Simulation summary

At the r²SCAN level, Hf<sub>4</sub>Ni<sub>3</sub>Ir (Pmm2) shows a volume-normalised absorption cross-section of a small spherical particle in water over 400–700 nm of 15 μm²/μm³ and a volume-normalised absorption cross-section of a small spherical particle in water over 700–1350 nm of 5.0 μm²/μm³.
At the r²SCAN level, VRh<sub>8</sub>Ga<sub>2</sub> (C2/m) shows a volume-normalised absorption cross-section of a small spherical particle in water over 400–700 nm of 8.1 μm²/μm³ and a volume-normalised absorption cross-section of a small spherical particle in water over 700–1350 nm of 2.2 μm²/μm³.
At the r²SCAN level, ZrMn<sub>3</sub>B<sub>2</sub> (P6/mmm) shows a volume-normalised absorption cross-section of a small spherical particle in water over 400–700 nm of 14 μm²/μm³ and a volume-normalised absorption cross-section of a small spherical particle in water over 700–1350 nm of 5.2 μm²/μm³.
At the r²SCAN level, ZrNi<sub>5</sub>Si (P4/mmm) shows a volume-normalised absorption cross-section of a small spherical particle in water over 400–700 nm of 11 μm²/μm³ and a volume-normalised absorption cross-section of a small spherical particle in water over 700–1350 nm of 2.5 μm²/μm³.
According to r²SCAN, Y8As3Se5 (R-3m) has a volume-normalised absorption cross-section of a small spherical particle in water over 400–700 nm of 13 μm²/μm³ and a volume-normalised absorption cross-section of a small spherical particle in water over 700–1350 nm of 30 μm²/μm³.
At the r²SCAN level, Sc<sub>2</sub>C (P-3m1) shows a volume-normalised absorption cross-section of a small spherical particle in water over 400–700 nm of 17 μm²/μm³ and a volume-normalised absorption cross-section of a small spherical particle in water over 700–1350 nm of 8.7 μm²/μm³.
According to r²SCAN, CrRh<sub>5</sub>Pd<sub>2</sub> (I4/mmm) has a volume-normalised absorption cross-section of a small spherical particle in water over 400–700 nm of 7.9 μm²/μm³ and a volume-normalised absorption cross-section of a small spherical particle in water over 700–1350 nm of 2.1 μm²/μm³.
At the r²SCAN level, CuAu<sub>9</sub>In<sub>2</sub> (P4/mmm) shows a volume-normalised absorption cross-section of a small spherical particle in water over 400–700 nm of 25 μm²/μm³ and a volume-normalised absorption cross-section of a small spherical particle in water over 700–1350 nm of 1.9 μm²/μm³.
According to r²SCAN, Hf<sub>3</sub>Nb<sub>2</sub>Ge<sub>3</sub> (P6<sub>3</sub>/mcm) has a volume-normalised absorption cross-section of a small spherical particle in water over 400–700 nm of 13 μm²/μm³ and a volume-normalised absorption cross-section of a small spherical particle in water over 700–1350 nm of 4.4 μm²/μm³.
According to r²SCAN, Eu5V3O7S6 (Pmmn) has a volume-normalised absorption cross-section of a small spherical particle in water over 400–700 nm of 6.5 μm²/μm³ and a volume-normalised absorption cross-section of a small spherical particle in water over 700–1350 nm of 2.4 μm²/μm³.
According to r²SCAN, Mg3Ir2Ga9 (Immm) has a volume-normalised absorption cross-section of a small spherical particle in water over 400–700 nm of 11 μm²/μm³ and a volume-normalised absorption cross-section of a small spherical particle in water over 700–1350 nm of 4.0 μm²/μm³.
At the r²SCAN level, Fe<sub>4</sub>CoB<sub>2</sub>P (I4/mcm) shows a volume-normalised absorption cross-section of a small spherical particle in water over 400–700 nm of 16 μm²/μm³ and a volume-normalised absorption cross-section of a small spherical particle in water over 700–1350 nm of 5.9 μm²/μm³.
At the r²SCAN level, Pd4Sn3Ge (Pm) shows a volume-normalised absorption cross-section of a small spherical particle in water over 400–700 nm of 15 μm²/μm³ and a volume-normalised absorption cross-section of a small spherical particle in water over 700–1350 nm of 4.9 μm²/μm³.
At the r²SCAN level, NbVW (Cmme) shows a volume-normalised absorption cross-section of a small spherical particle in water over 400–700 nm of 12 μm²/μm³ and a volume-normalised absorption cross-section of a small spherical particle in water over 700–1350 nm of 3.9 μm²/μm³.
According to r²SCAN, YMg<sub>4</sub> (I4/m) has a volume-normalised absorption cross-section of a small spherical particle in water over 400–700 nm of 16 μm²/μm³ and a volume-normalised absorption cross-section of a small spherical particle in water over 700–1350 nm of 4.4 μm²/μm³.
According to r²SCAN, tetragonal HoNi2P2 (I4/mmm) has a volume-normalised absorption cross-section of a small spherical particle in water over 400–700 nm of 16 μm²/μm³ and a volume-normalised absorption cross-section of a small spherical particle in water over 700–1350 nm of 6.0 μm²/μm³.
According to r²SCAN, La<sub>7</sub>Zn<sub>3</sub> (C2/m) has a volume-normalised absorption cross-section of a small spherical particle in water over 400–700 nm of 17 μm²/μm³ and a volume-normalised absorption cross-section of a small spherical particle in water over 700–1350 nm of 3.6 μm²/μm³.
At the r²SCAN level, ScPdZn (Cmcm) shows a volume-normalised absorption cross-section of a small spherical particle in water over 400–700 nm of 24 μm²/μm³ and a volume-normalised absorption cross-section of a small spherical particle in water over 700–1350 nm of 5.5 μm²/μm³.
According to r²SCAN, Sc3RuRh2Ge3 (Amm2) has a volume-normalised absorption cross-section of a small spherical particle in water over 400–700 nm of 14 μm²/μm³ and a volume-normalised absorption cross-section of a small spherical particle in water over 700–1350 nm of 4.8 μm²/μm³.
At the r²SCAN level, Ba<sub>2</sub>Au<sub>7</sub>Sb (P-4m2) shows a volume-normalised absorption cross-section of a small spherical particle in water over 400–700 nm of 24 μm²/μm³ and a volume-normalised absorption cross-section of a small spherical particle in water over 700–1350 nm of 6.2 μm²/μm³.
At the r²SCAN level, Pa5Zr (C2/m) shows a volume-normalised absorption cross-section of a small spherical particle in water over 400–700 nm of 9.2 μm²/μm³ and a volume-normalised absorption cross-section of a small spherical particle in water over 700–1350 nm of 1.9 μm²/μm³.
According to r²SCAN, ScMg<sub>5</sub>Ga<sub>6</sub> (Immm) has a volume-normalised absorption cross-section of a small spherical particle in water over 400–700 nm of 12 μm²/μm³ and a volume-normalised absorption cross-section of a small spherical particle in water over 700–1350 nm of 2.3 μm²/μm³.
According to r²SCAN, ScMg2Co (P4mm) has a volume-normalised absorption cross-section of a small spherical particle in water over 400–700 nm of 17 μm²/μm³ and a volume-normalised absorption cross-section of a small spherical particle in water over 700–1350 nm of 6.1 μm²/μm³.
At the r²SCAN level, Ba<sub>2</sub>MgAu<sub>3</sub>Sn<sub>4</sub> (P-4m2) shows a volume-normalised absorption cross-section of a small spherical particle in water over 400–700 nm of 18 μm²/μm³ and a volume-normalised absorption cross-section of a small spherical particle in water over 700–1350 nm of 8.4 μm²/μm³.